Simulation summary

[SCAN] trigonal Ga3Te2S (P-3m1), P-3m1 ordered phase, 33% dissimilar pairs: density of states within about 0.4 eV of the Fermi level = 0.395 states/eV per atom
[GLLB-SC] WSeTe, sheet, +2% uniaxial strain in its plane, at right angles to a shortest lattice vector: calculated band gap = 1.84 eV